Simulation summary

interstitial Mn in amorphous SiO2, q = +1, mean over supercells / r²SCAN+rVV10 on r²SCAN geometries (remark: the same calculation in r2SCAN missed its lab check; a learned potential made the glass) / diffusion barrier for 10 Å of travel starting at the global-minimum site 0.65 eV
H at an interstitial site in amorphous In-Ga-Zn oxide (In:Ga:Zn = 1:4:1 at. ratio), H in a hydroxyl, charge state q = +1, hydroxyl O attached to Ga at 1.94 Å and to In at 2.09 Å, next O 1.62 Å from this H / r2SCAN (remark: a learned potential made the glass; this method's wavenumbers just missed their lab check) / O-H stretching vibration wavenumber without anharmonic correction 3231 cm⁻¹ / d(O–H) 0.987 Å / Bader charge on H 0.62 e
first-order saddle point on the gas-phase potential energy surface for Si(CH3)3(OCH3) + cyclo[NHSiH2NHSiH2] → Si(CH3)3(NHSiH2NHSiH2OCH3), singlet path; second reactant: a molecular model of a silazane ring of two Si; surface modeled: silicon nitride / ωB97X-D3(BJ) / Si···O separation in the bond undergoing cleavage 1.92 Å / MBO of the breaking Si–O bond 0.54 / Si···N separation in the bond undergoing cleavage 1.99 Å / MBO of the breaking Si–N bond 0.63 / r_Si–N (forming bond) 1.98 Å / Mayer bond order of the forming Si-N bond 0.68
AlMe3 adsorbed on bare Mo(110), coverage 0.89 per nm², intact / r²SCAN+rVV10 (remark: at best metastable, as a reacted form is lower in r2SCAN+rVV10) / change in work function on adsorption (ΔΦ) -0.70 eV